DFT results

Within BEEF-vdW on rev-vdW-DF2 geometries, an ordered monolayer of the alkyne C20H38 (R-C≡CH → RCC* + ½ H2, R = octadecyl) on bare Ag(111) (3.97 molecules per nm², 2 per cell) (remark: not checked against measurements) is found to have a ΔE_rxn per molecule (vs uncoated surface + gas, negative if favourable) of -0.75 eV and a surface work function prior to functionalisation of 4.67 eV.

Within r2SCAN, an H atom (neighbours Zn at 1.66 Å (which has 4 O), Zn at 1.69 Å (4 O); nearest O at 2.58 and 2.69 Å) at interstitial H (charge -1; as H on metal; nearest metals Zn at 1.7 Å, Zn at 1.7 Å, Ga at 3.1 Å, Ga at 3.2 Å and Ga at 3.4 Å) in amorphous Ga-Zn oxide (Ga:Zn = 1:1) (remark: such values missed their lab check, which had only other elements; a learned potential made the glass; usually not the lowest form at this charge) is found to have a quadrupolar coupling C_Q(²H) of 0.081 MHz and an asymmetry parameter of the nuclear quadrupole interaction of 0.15.

Interstitial Ge in zinc-blende GaP (space group F-43m) (in the lowest form on its migration path) was studied in PBEsol (remark: a rival form or path lies close; not checked against measurements), where its relaxation volume ΔV_rel of the +2 charge state, Fermi energy at the valence band edge equals 25.1 Å3 and its relaxation volume for q = +2, EF at the CBM equals 18.3 Å3.

A surface Ga atom (bonded to H and 3 N; 0.2 Å above the adsorbate-free surface's top heavy atom) beside reacted SiH4 (split into SiH3 (on N) and H (on Ga)) on clean (10-10)-oriented GaN surface (surface concentration Γ = 1.01 nm⁻²) was studied in PBEsol ΔSCF on r²SCAN+rVV10 geometries (remark: its lab check passed, but had no case like this; its calibration, in a metal, may not carry over; other products may be lower), where its Ga 2p3/2 BE (vs. E_vac of the adsorbate-free surface, one-point calibration to experiment) equals 1121.92 eV.

An ordered monolayer of the phosphonic acid C18H39O3P (R-PO(OH)2 → RPO3H* + ½ H2, R = octadecyl) on unfunctionalized TiN(100) (grafting density 4.48 molecules/nm², 2 per simulation cell) was studied in optB88-vdW on rev-vdW-DF2 geometries (remark: not checked against measurements), where its ΔE_rxn per molecule (vs uncoated surface + gas, negative if favourable) equals -5.39 eV.

Within PBEsol on HSE06 geometries, the (v_O–Zn_Sn) defect complex in rutile SnO2 (space group P4_2/mnm) (charge +1, spin 1/2, about Cs symmetry, nucleus: Sn with 5 O at 1.95 to 2.04 Å, 3.93 Å from the atom with the most spin) is found to have a Voronoi spin population of the atom of 0.000 electrons.

Within B3LYP-D4/C-PCM with no outer waters, [Pb(C2H7NO)(OH)]⁺ in aqueous solution (distorted trigonal pyramidal, singlet, ligand bound by 1 alcohol OH and 1 amine N, protonated at coordinated alcohol O; ligand, in any protonation state: ethanolamine) is found to have a r(Pb–N_amine) of 2.496 Å, a bond length from Pb to the ligand's alcohol OH of 2.530 Å and a lead–hydroxide bond length of 2.216 Å.

Within r²SCAN+rVV10, Ru(EtCp)2 adsorbed on amorphous HfO2 with 6.7 F per nm² (intact molecule, surface coverage 0.84 nm^-2) (remark: not checked against measurements; one small patch, and a learned potential made the glass; the surface is metastable, as it has a lower form) is found to have an adsorbate binding energy Eb (more negative = stronger binding) of -1.44 eV.

The point defect Ir_Si in TaSi2 (space group P6_222) was studied in optB86b-vdW on r²SCAN geometries (remark: not checked against measurements), where its solution energy of Ir relative to bulk Ir and bulk Si equals 0.88 eV.

HI adsorbed on Ru(0001) precovered with 2,4-dimethylpentadienyl at 1.3 per nm² (1.59 nm² cell, dmpd: 2,4-dimethylpentadienyl) was studied in rev-vdW-DF2 (remark: an adsorbed state may be short-lived), where its shortest I–Ru bond length between adsorbate and surface equals 2.71 Å and its I–H bond distance in the adsorbate equals 1.75 Å.

Within r²SCAN+rVV10, the etch step (*O)SiF3 + CHF3(g) → *OCHF2 + SiF4(g) (CHF3 breaking the last Si-O back bond; once the site has reacted with 2 HF) on amorphous SiO2 with a surface OH density of 4.1 nm⁻² (initial coordination shell of the reacting Si: 3 F at 1.56, 1.57 and 1.57 Å plus 1 O at 1.60 Å, scissile bond 1.60 Å, supercell area 1.45 nm²) (remark: one patch of a glass that a learned potential made; one site of one small amorphous model; the saddle may be that of another motion; the surface is metastable, as it has a lower form; charges from the smooth valence density) is found to have a Bader charge on the reacting Si in the TS of 3.30 e, a Bader charge on the reacting O in the TS of -1.57 e, a Bader charge on the reacting C in the TS of 1.69 e and a Bader charge on the reacting F in the TS of -0.84 e.

A Ga atom (neighbours O at 1.83, 1.83, 1.86 and 1.92 Å; nearest metal Zn at 2.90 Å; 2.47 Å from the defect) at interstitial H (charge +1; as a hydroxyl; nearest metals Ga at 2.5 Å, In at 2.6 Å, Ga at 2.6 Å, In at 2.7 Å and In at 2.8 Å) in amorphous In-Ga-Zn oxide (In:Ga:Zn = 3:2:1) was studied in HSE06 ΔSCF on r²SCAN geometries (remark: not checked against measurements; a learned potential made the glass; without the cell's charged background, about 0.2 eV higher per unit of positive charge), where its Ga 2p binding energy relative to the average for gallium in the defect-free film equals -0.07 eV.

the reaction Al(CH3)2Cl* → Al(CH3)2* + Cl* on Al/Ir-terminated IrAl(110) precovered with 7.8 Cl per nm² (1.02 nm² cell) was studied in harmonic transition-state theory on r²SCAN+rVV10//rev-vdW-DF2 (remark: the same calculation in rev-vdW-DF2 missed its lab check on clean surfaces' barriers; the layer rearranges into a higher form than its reference, and a lower one may exist; no saddle was found on the path; may be too fast, as any rise to the separated fragments isn't counted), where its log10 γ (reaction probability per gas-phase collision with the surface, no blocking by the layer, 300 °C) equals -20.1.

Within r2SCAN, vacancy-mediated migration of Na in TaB2 (space group P6/mmm) (substitutional on the Ta site, paired with V_Ta) (remark: not checked against measurements; the ideal crystal is unstable in this method; a structure wasn't relaxed in its final electronic state) is found to have a solute–vacancy binding energy (positive = attractive) of 0.00 eV.

Within harmonic transition-state theory on rev-vdW-DF2, the reaction HCOOH* → HCO* + OH* on Rh(111) precovered with 1.9 (MeCp) per nm² (supercell area of 1.57 nm²) (remark: this method missed its lab check on clean surfaces' barriers) is found to have a log10 of the rate constant of the forward reaction in s⁻¹ at 200 °C of 8.6, a log10 of the rate constant of the forward reaction in s⁻¹ at 300 °C of 9.2, a log10 of the rate constant of the forward reaction in s⁻¹ at 400 °C of 9.7 and a common logarithm of the rate constant of the back reaction in s⁻¹ per site, at 300 °C and unit coverages of 7.6.

Within r²SCAN on r²SCAN+rVV10 geometries, a Ga atom (in Cl5Ga2; bonded to 3 Cl, and to O of the surface) of the adsorbed product of the step O-H* + Ga2Cl6 → O-Ga2Cl5* + HCl on (0001)-oriented α-Al2O3 with its surface hydroxylated to 15.3 bridging OH per nm² (surface concentration Γ = 0.73 nm⁻²) (remark: the product may have lower forms) is found to have a net Bader charge of the gallium atom in the ground state of 1.70 e, a q_Bader(Ga) with the core hole (hole charge included) of 2.01 e and a Bader electrons gained by the adsorbate upon core-hole creation (overestimates the charge transfer) of 0.23.